DFT results

Sc₄AsSe₄ (space group #12), at the lattice parameters of Sc₄AsTe₄
functional: rVV10
density of states within about 0.2 eV of the Fermi level: 0.430 states/eV per atom

Cr₂Ru₃Sn (space group #123)
functional: WC
remark: doubtful
magnetocrystalline anisotropy (positive for an easy axis): 0.059 meV/atom
magnetocrystalline anisotropy per volume (positive for an easy axis): 0.675 MJ/m³
orbital moment of the most magnetic element: 0.022 μB

Ga7N6Sb (space group R3m)
functional: r2SCAN meta-GGA
density: 6.022 g/cm³
mean distance to the nearest neighbour: 2.005 Å
lattice constant a: 3.178 Å
lattice constant c: 65.63 Å
mean distance from the N site to its 4 nearest neighbours: 1.951 Å

Cu₃Ni₃Cd₂ (space group #47), at the lattice parameters of Pt₃Ni₃Cd₂
functional: r²SCAN+rVV10
density of states within about 0.2 eV of the Fermi level: 0.615 states/eV per atom

LiMoPO (space group Pmma)
functional: r2SCAN meta-GGA
computed band gap: 0.0 eV

CaIn₂Sb (space group #123), under an applied pressure of 1.5 GPa
functional: r2SCAN meta-GGA
computed band gap: 0.0 eV

Au₂CO₃ (space group #11)
functional: r2SCAN meta-GGA
volume: 14 Å³/atom

ordered Ge₂.₅Si₂.₅C₂ (space group #160), under an applied pressure of 6 GPa
functional: r2SCAN meta-GGA
change in volume: -5.698 %